DFT results

According to DFT-r2SCAN, a Ga atom (bonded to 5 O; 2.62 Å from the defect) at an O vacancy (charge 0; the missing O was bonded to 3 In and 1 Ga; nearest metals In at 1.6 Å, In at 2.2 Å, In at 2.5 Å, Ga at 2.6 Å and Zn at 3.4 Å) in low-density a-InGaZnO₄ (ρ = 4.75 g/cm³) (remark: not checked against measurements; a learned potential made the glass; with the core hole its sign may differ) has an initial-state Ga 1s binding-energy shift (relative to its element's mean in the defect-free film) of 0.50 eV and an initial-state Ga 1s binding-energy shift (relative to the same atom without the defect) of 0.19 eV.